O-terminated diamond (100) with a HfRh₃ overlayer / r2SCAN / interface energy per unit area -2.69 J m⁻²
diamond (111) with an YPd₃ overlayer / r2SCAN / interface energy per unit area 3.58 J m⁻²
SiGe (110) with a ScPt overlayer / r2SCAN / interface energy per unit area 0.44 J m⁻²
ZnO (0001) with a Ti₃Pt₅ overlayer / r2SCAN / interface energy per unit area -0.24 J m⁻²
SiGe (100) with a Hf₅Ga₃ overlayer / r2SCAN / interface energy per unit area 0.39 J m⁻²
InGaAs₂ (001) with a TaB₂ overlayer / r2SCAN / interface energy per unit area 1.28 J m⁻²
AlSb (001) with a Cr₃Ge overlayer / r2SCAN / interface energy per unit area 1.65 J m⁻²
GaN (0001) with a HfGa₂ overlayer / r2SCAN / interface energy per unit area 0.88 J m⁻²
AlGaAs₂ (001) with a PdSn₃ overlayer / r2SCAN / interface energy per unit area 0.63 J m⁻²
diamond (100) with a RhSi overlayer / r2SCAN / interface energy per unit area 4.13 J m⁻²
Si (110) with a NbAu₂ overlayer / r2SCAN / interface energy per unit area 0.79 J m⁻²
c-BN (001) with a ZrGa₂ overlayer / r2SCAN / interface energy per unit area 3.49 J m⁻²
Ge (111) with a Zr₂Si overlayer / r2SCAN / interface energy per unit area 0.30 J m⁻²
LaPd5 on AlGaN2(0001) / r2SCAN / interface energy per unit area 0.98 J m⁻²
H-terminated diamond (110) with a ZrVSi overlayer / r2SCAN / interface energy per unit area 0.62 J m⁻²
β-Ga₂O₃ (-201) with a MoNi₄ overlayer / r2SCAN / interface energy per unit area 2.01 J m⁻²